Formula & Case & Functional & Remark & log10 of the probability of reaction per impinging gas molecule at 300 °C, provided the layer does not block it \\
\hline
reaction Ru(cymene)(tmm)* → Ru(cyclo[C(CH(CH3)2)CHCHC(CH2)CHCH])(tmm)* + H* on Ru(0001) precovered with 10.1 H per nm² & 1.59 nm² cell, cymene: p-cymene, tmm: trimethylenemethane & harmonic transition-state theory on optB88-vdW//rev-vdW-DF2 & the same calculation in rev-vdW-DF2 missed its lab check on clean surfaces' barriers; the search may have missed a lower arrangement of the layer; any barrier to entering the layer is left out; may be too fast, as any rise to the separated fragments isn't counted & 0.0 \\
reaction MoCp(CO)2(NO)* → MoCp(CO)2* + NO* on Mo(110) precovered with 1.7 (Cp) per nm² & surface cell area 1.75 nm² & harmonic transition-state theory on r2SCAN+rVV10//rev-vdW-DF2 & the same calculation in rev-vdW-DF2 missed its lab check on clean surfaces' barriers; the barrier may be too high, as the path starts above the reactants' lowest state; may be too fast, as any rise to the separated fragments isn't counted & 0.0 \\